First-principles data

cassiterite (tin(IV) oxide), Sn-site Cd (CdSn), charge -1, spin 1/2, about C2h symmetry, nucleus: Sn with 6 O at 2.06 to 2.07 Å, 4.21 Å from the atom with the most spin, mean of 4 alike by PBEsol on HSE06 geometries (remark: the isotropic part lacks core polarization) → isotropic ¹¹⁹Sn hyperfine coupling a 14.3 MHz, axial ¹¹⁹Sn hyperfine coupling b (A∥ = a + 2b) 0.14 MHz